Simulation summary

GaEt3 adsorbed on amorphous HfO2 with 6.7 F per nm², molecular adsorption, coverage 0.84 nm⁻² | r²SCAN+rVV10 (remark: one small patch, and a learned potential made the glass; the surface is metastable, as it has a lower form) | shortest adsorbate–surface C–Hf distance 2.79 Å | shortest adsorbate–surface Ga–O distance 2.12 Å | largest change in Ga–C bond distance upon adsorption 0.081 Å
Zn_Ru defect 4.4 Å below the Ru(10-11) surface | rev-vdW-DF2 (remark: this method missed its lab check on pure metals) | substitution energy E_sub (Zn on the Ru site, elemental solid reference states) 0.50 eV
clean silicon (100) surface with p(2×2) dimer buckling, band of the antisymmetric C-H stretch of CH3 bonded to N (the higher in wavenumber of 2 such; 9 modes per cell) at the reacting site after the step HfCp(NMe2)3 → Hf(C5H5)(NMe2)2* + NMe2*, cell area 1.2 nm² | r²SCAN+rVV10 (remark: the product may have lower forms) | mean length of the bonds involved in the stretch 1.094 Å | longitudinal interatomic force constant (Cartesian IFC) of the bond 29.1 eV/Å²
HfN (Fm-3m), Ga on Hf's site | PBEsol on r²SCAN geometries (remark: not checked against measurements) | defect formation energy of dissolved Ga, chemical potentials fixed by bulk Ga and bulk Hf 4.38 eV
the reaction Si3H8* → SiH3SiHSiH3* + H* on Co/Si-terminated CoSi(100) precovered with 1.9 (Cp) per nm², 1.56 nm² cell | rev-vdW-DF2 (remark: this method missed its lab check on clean surfaces' barriers; an adsorbate has partly split; an adsorbed state may be short-lived; it may split as it lands) | intrinsic activation energy of the surface step, from the adsorbed reactant 0.32 eV
CH on the Si-terminated (10-12) surface of NbSi2 precovered with 2.0 N/nm², surface cell area 1.53 nm² | rev-vdW-DF2 (remark: the surface itself rearranges; the search may have missed a lower arrangement of the layer) | total net Bader charge summed over the adsorbate atoms -1.69 e | adsorbate-induced work function change -0.06 eV | wavenumber of the stiffest harmonic adsorbate mode 3028 cm⁻¹
intermediate in the gas-phase ligand metathesis RhCl3 + BBr3 → RhBrCl2 + BBr2Cl, spin multiplicity 1, containing both the breaking and the forming bonds | ωB97X-D3(BJ) | bond length d_Rh–Br of the additional bond between the two reacting species 2.58 Å | Rh–Br Mayer BO (additional inter-reactant bond) 0.50 | net Hirshfeld charge on the first reactant moiety -0.11 e
zinc-blende SiGe (F-43m), B on Ge's site next to interstitial F, an ordered alloy, charge -1, spin 1/2, about Cs symmetry, nucleus: Si with 4 Ge at 2.39 to 2.40 Å, 5.51 Å from the atom with the most spin | DD-PBE0 on HSE06 geometries (remark: this charge is never the stable one; probably depends on the cell's size) | Voronoi atomic spin population ρ 0.031 electrons
BPSG with an atomic ratio B:P:Si = 3:2:14 (modeled as Si28B6P4O75), reaction Si-O + H2S → Si-SH + H-O of one molecule with one Si-O bond, scission of a representative 1.62 Å bond, with 4 O around the attacked silicon and 2 Si subtending 143° at the leaving oxygen | transition-state theory on r²SCAN+rVV10 (remark: not checked against measurements; the glass is a bond-switching model; may be several orders of magnitude too high; rough, as the saddle's unstable mode wasn't resolved; no tunnelling or back reaction) | log10 of the reaction rate constant k in s⁻¹ at 25 °C, starting from the molecular precursor state beside the bond -17.7 | log10 of the number of reactions per bond per second at 25 °C when equilibrated with the gas at 1 bar -32.9
clean Mo(110), band of the C-H stretch of CH bonded to two C and O (one mode per cell) at the reacting site after the step AlMe2(OiPr) → AlMe(OiPr)* + Me*, cell area 1.1 nm² | PBEsol (remark: such values missed their lab check in r2SCAN+rVV10; the product may have lower forms) | harmonic vibrational frequency 2634 cm⁻¹
Si at the Σ = 9 (114)[1-10] symmetric tilt grain boundary in fcc Ir, occupying Ir lattice sites, 0.8 solutes per nm² | r²SCAN + Landauer transport (remark: this method missed its lab check on pure metals' clean boundaries; a lower structure may exist; may not be converged) | impurity-induced excess boundary resistance (resistance × area) 0.027 fΩ m² | specific resistance (resistance × area) 0.577 fΩ m² | 1 − T̄ (T̄ = mean electron transmission probability) 54.1 % | G/A (Landauer) 0.9379 ×10¹⁵ S/m²
theta-Al2O3, Hf-H pair (Hf_Al–H_i), charge state 0, Cs symmetry | HSE06 at r²SCAN's lattice | average distance between the defect H and its 2 neighbouring Al atoms in a supercell of 100 lattice sites sampled at a single k-point 1.787 Å
Si-N bond breaking by H3PO4(aq) in SiCN modeled as a SiF3-NHCH3 cluster, 3 additional explicit water molecules, 1 M etchant, associative mechanism | PBE0-D3(BJ)/SMD//B3LYP-D4 (remark: this method missed its lab check; ωB97M-V's Si-N barriers are far below those from measured etch rates) | largest free energy barrier at 25 °C measured from the reactants or any preceding minimum 62.9 kJ/mol | per-bond log10 TST rate (rate in s⁻¹) for 1 M etchant at T = 25 °C 1.8
(0001) surface of β-Si3N4 covered with NH2 (6.0 nm⁻²) and NH (6.0 nm⁻²), reaction Ga-N-H* + AlCl3 → Ga-N-AlCl2* + HCl (next cycle's ligand exchange; following N-H* + GaMe3 → N-GaMe2* + CH4 and then N-GaMe2* + NH3 → N-GaMe(NH2)* + CH4 and then N-GaMe(NH2)* + NH3 → N-Ga(NH2)2* + CH4; the grafted Ga is bonded to one N and one NH2 of the surface), 1.50 nm² supercell | rev-vdW-DF2//r²SCAN+rVV10 (remark: r2SCAN+rVV10 missed its lab check on barriers; a higher saddle may lie on the way; other bonds change too) | activation energy, taken as the largest minimum-to-saddle rise 0.53 eV | TS energy relative to isolated reactants -2.07 eV | E_a,rev, largest minimum-to-saddle rise 0.39 eV | effective barrier with desorption included (largest climb from any state to a later one along the reaction path) 1.92 eV
Ga-Zn-O in the amorphous phase (Ga:Zn at. ratio 1:1), O atom (neighbours Ga at 1.80 Å (which has 4 O), Zn at 1.93 Å (4 O), Zn at 1.93 Å (4 O); 3.3 Å from the defect) at an O vacancy holding one H (charge -1; as H on metal; the missing O was bonded to 2 Ga and 1 Zn; nearest metals Ga at 1.9 Å, Zn at 2.1 Å, Ga at 2.6 Å, Zn at 3.0 Å and Zn at 3.1 Å) | r²SCAN ΔSCF (remark: not checked against measurements; a learned potential made the glass; metals trap two of the electrons; without the cell's charged background, about 0.2 eV higher per unit of positive charge) | O 1s XPS binding energy shift vs. the mean over O atoms in the defect-free film -0.30 eV
substitutional palladium on an tantalum site in a-Ta50N32O18, averaged over sites | PBEsol on r²SCAN geometries (remark: not checked against measurements; a learned potential made the glass) | energy of substitution with Pd and Ta chemical potentials taken from the bulk elements 0.98 eV
gaseous Ge(dmamp), name: (1-dimethylamino-2-methyl-2-propoxo)germanium | binary-encounter-Bethe (BEB) theory on Hartree-Fock orbitals with an ωB97M-V threshold (remark: this method missed its lab check) | total electron-impact ionization cross section at the peak 22.7 Å²
Ga-Zn-O in the amorphous phase (Ga:Zn at. ratio 1:5), O atom (bonded to 1 Ga and 2 Zn; 2.75 Å from the defect) at interstitial H (charge -1; as a hydroxyl; nearest metals Zn at 2.4 Å, Ga at 2.4 Å, Zn at 2.5 Å, Zn at 2.7 Å and Zn at 2.7 Å) | r2SCAN (remark: not checked against measurements; a learned potential made the glass; metals trap two of the electrons, and in HSE06 such forms are almost never as stable as charge +1; includes a lasting rearrangement of the glass; without the cell's charged background, about 0.2 eV higher per unit of positive charge; with the core hole its sign may differ) | O 1s binding energy shift without final-state effects, relative to the O average in the defect-free film -0.18 eV | O 1s BE shift (initial state only, same atom, defective minus pristine) -0.05 eV
reaction of F⁻(aq) with the low-k SiOCH model cluster Si(OH)3-CH3 that breaks the Si–C bond, 1 additional explicit water molecule(s), etchant 1 mol/L, associative pathway | PBE0-D3(BJ)/SMD//B3LYP-D4 (remark: this method missed its lab check; B3LYP-D4 and ωB97M-V disagree, so the saddle may be misplaced; with so few waters the barrier may be far off) | largest free energy barrier at 25 °C measured from the reactants or any preceding minimum 139.3 kJ/mol | per-bond log10 TST rate (rate in s⁻¹) for 1 M etchant at T = 25 °C -11.6
AlN (P63mc), brittle cleavage along a (10-10) sheet of Sn solutes occupying Al lattice sites, WZ phase, Sn coverage of the plane 1.62 nm⁻² = 1 per 4 primitive surface cells, cell charge q = 0, interlayer distance at the cut 1.79 Å, both surfaces Al–N terminated | r2SCAN | decohesion stress at 0.25 Å opening without atomic relaxation 33.8 GPa | decohesion stress at 0.45 Å opening without atomic relaxation 39.1 GPa | decohesion stress at 0.65 Å opening without atomic relaxation 37.0 GPa | decohesion stress at 0.9 Å opening without atomic relaxation 30.6 GPa | decohesion stress at 1.4 Å opening without atomic relaxation 17.0 GPa | decohesion stress at 2.2 Å opening without atomic relaxation 5.29 GPa
reaction Si2Cl6* → SiCl2SiCl3* + Cl* on Si-terminated IrSi(011) (axes b < a < c) precovered with 10.2 P per nm², surface cell area 1.57 nm² | harmonic transition-state theory on RPBE//rev-vdW-DF2 (remark: the saddle has no imaginary mode on a rigid slab; DFT didn't follow the whole path; the reactant is unbound in this method, so this means little) | log₁₀ of the forward rate constant k_f (s⁻¹) at 200 °C 1.7 | log₁₀ of the forward rate constant k_f (s⁻¹) at 300 °C 3.6 | log₁₀ of the forward rate constant k_f (s⁻¹) at 400 °C 4.9
O monovacancy near the interface of ZnO(11-20) capped with amorphous Al2O3, distance to interface 1 = 4.2 Å, in a-Al2O3, Al coordination number 3 | HSE06 (remark: one site in one model) | net spin moment, q = +2 0.00 μ_B | smallest Al-Al interatomic distance across the vacant site (charge state +2) 3.83 Å
In-Zn-O in the amorphous phase (In:Zn at. ratio 1:1), O atom (bonded to 2 In and 2 Zn; 2.82 Å from the defect) at interstitial H (charge -1; as H on metal; nearest metals Zn at 1.6 Å, In at 1.9 Å, Zn at 2.2 Å, In at 3.2 Å and In at 3.2 Å) | r2SCAN (remark: not checked against measurements; a learned potential made the glass; usually not the lowest form at this charge; without the cell's charged background, about 0.2 eV higher per unit of positive charge; with the core hole its sign may differ) | O 1s binding energy shift without final-state effects, relative to the O average in the defect-free film 0.32 eV | O 1s BE shift (initial state only, same atom, defective minus pristine) -0.13 eV
Co2Si (Pnma), O atoms dispersed at random in the lattice interstices, c = 3.1/100 per lattice site, FM starting guess, static ions, averaged over current directions, 1/ρ = 1/ρ_↑ + 1/ρ_↓ | PBEsol + Kubo-Greenwood (remark: not checked against measurements; may be somewhat high, as the method gives the perfect crystal a resistivity too; spin mixing could raise it; unreliable and perhaps mostly an artifact, as the method gives even the perfect crystal a sizable resistivity; the host has few or slow carriers, so it may be off severalfold; any ferromagnetism of this host is weak, and may not be real) | ρ_res 126 μΩ-cm | residual resistivity per unit defect concentration 40 μΩ cm per % of sites
clean TiN(100), one impact of a neutral 15 eV Ar atom, incidence 0° from the normal, target 0.1 Å from the outermost atom, N, straight path 0.10 Å from N at the top and 0.10 Å from Ti located 2.2 Å below the top, T_slab = 0 K, at the projectile's maximum-force instant | r²SCAN molecular dynamics (remark: one trajectory, not a mean) | force acting on the projectile 16.2 eV/Å | separation between the projectile and its nearest N neighbour 1.78 Å | depth of the incident particle beneath the highest host atom (negative when above) -1.02 Å | projectile kinetic energy 0.05 eV
YF3(010), reaction Y* + 3 F* + 2 HI(g) → Y vacancy + YFI2(g) + 2 HF(g) at a top Y atom (originally bonded to 8 F), 1.66 nm² cell | HSE06-D3(BJ)//r²SCAN+rVV10 (remark: r2SCAN+rVV10 missed its lab check on which materials etch) | ΔE_rxn per atom removed (overall reaction) 5.90 eV
4H-SiC(0001) with a monolayer of H (one on each outermost Si atom), etch step (*C)SiF3 + HF(g) + H2O(g) → *CH + H2O(g) + SiF4(g) (HF breaking the last Si-C back bond, with H2O as the proton's relay; once the site has reacted with 2 HF), 0.98 nm² surface cell | rev-vdW-DF2//r²SCAN+rVV10 (remark: r2SCAN+rVV10 missed its lab check on barriers; a barrierless path may exist; a higher saddle may lie on the way; a lower path may exist; on the hexagonally stacked one of this polytype's two terraces; the saddle covers only a later part of the step) | activation barrier relative to the adsorbed reactants 1.28 eV | TS energy relative to isolated reactants 0.59 eV
surface reaction RhF6_ads → RhF5_ads + F_ads on Rh(111) with 23.8 × 10¹⁴ cm⁻² of preadsorbed B, surface cell area 1.01 nm² | harmonic transition-state theory on rev-vdW-DF2 (remark: this method missed its lab check on clean surfaces' barriers; the layer has a lower arrangement that the search missed; the surface itself rearranges; counts from the reactant's rearranged layer; may be too fast, as any rise to the separated fragments isn't counted) | log10 of the reactive sticking coefficient at 300 °C 0.0
O interstitial near the interfaces of a HfO2/SiO2/Si(110) gate stack, in amorphous SiO2, 0.7 Å from interface 1 (SiO2 on the top Si(110) surface), bonded to 2 Si for q = 0 and 2 Si for q = -2 | r2SCAN (remark: one site in one model; shallow levels aren't counted; the defect moves or rebonds away from this site) | stable charge state throughout the Si band gap 0.00 e
beta-Ga2O3 (C2/m), interstitial O, net spin 1 μB at charge +1 and 0 μB at charge 0 | HSE06 | transition level ε(0/+1) measured from the VBM 1.46 eV | transition level ε(0/+1) measured down from the CBM 2.75 eV
zinc-blende GaP (F-43m), Mg on Ga's site next to interstitial H, charge -1, spin 1/2, about Cs symmetry, nucleus: P with 4 Ga at 2.35 to 2.37 Å, 2.37 Å from the atom with the most spin | r²SCAN on HSE06 geometries (remark: this charge is never the stable one) | Voronoi atomic spin population ρ 0.066 electrons
Ni2Al3 (P-3m1), N migration by the interstitial mechanism, in the slowest direction, along [001] | RPBE + harmonic transition-state theory on rescaled r²SCAN geometries and vibrations (remark: not checked against measurements; the lowest interstitial has a host atom off its site, which may take a high barrier to reach; in the undisturbed crystal it would dissolve less, bind to vacancies more strongly and perhaps move faster; the barrier within one plane is at rougher settings; one hop wasn't confirmed by a DFT saddle, so a barrier may be higher; reaching this path from the most stable site may cost more) | log10 diffusivity (m²/s, T = 100 °C) -32.2 | log10 diffusivity (m²/s, T = 400 °C) -20.8 | log10 diffusivity (m²/s, T = 800 °C) -15.4 | diffusion activation energy Q (from the slope of the Arrhenius plot at 400 °C) 1.91 eV | base-10 logarithm of the Arrhenius prefactor for diffusion in m²/s at 400 °C -6.5